Calculations on a Zn atom (bonded to 3 O; to 4 O without the defect; 1.53 Å from the defect) at an O vacancy (charge 0; the missing O was bonded to 1 In and 3 Zn; nearest metals Zn at 1.5 Å, Zn at 1.5 Å, In at 2.1 Å, Zn at 2.5 Å and Zn at 3.0 Å) in amorphous ternary oxide containing indium and zinc in a mole ratio of 1 to 3 with HSE06 on r2SCAN geometries (remark: such values missed their lab check; a learned potential made the glass; it may ionize in a larger cell; the sign means little, as η is near 1) yield a nuclear quadrupole coupling constant C_Q of ⁶⁷Zn of 13.5 MHz. Calculations on a Zn atom (bonded to 4 O; 3.61 Å from the defect) at interstitial H (charge -1; as H on metal; nearest metals Zn at 1.7 Å, In at 1.9 Å, Zn at 2.2 Å, Zn at 3.3 Å and In at 3.5 Å) in non-crystalline In–Ga–Zn oxide with [In]:[Ga]:[Zn] = 5:1:6 with DFT (r2SCAN) (remark: such values missed their lab check; a learned potential made the glass; usually not the lowest form at this charge) yield a nuclear quadrupole coupling constant C_Q of ⁶⁷Zn of 20.8 MHz and an asymmetry parameter of the nuclear quadrupole interaction of 0.36.